{"formula": "C18H24MgN2O10", "sg": "P-1, No. 2", "xc": "r²SCAN+SOC", "E_g (r2SCAN+SOC) [eV]": 3.44}
{"formula": "C12H11F3N6", "sg": "P-1, No. 2", "xc": "r²SCAN+SOC", "E_g (r2SCAN+SOC) [eV]": 3.93}
{"formula": "Na2TiF6", "sg": "P321", "xc": "r²SCAN+SOC", "E_g (r2SCAN+SOC) [eV]": 5.52}
{"formula": "Sr2Pb3O8", "sg": "C2/m, No. 12", "xc": "r²SCAN+SOC", "E_g (r2SCAN+SOC) [eV]": 1.68}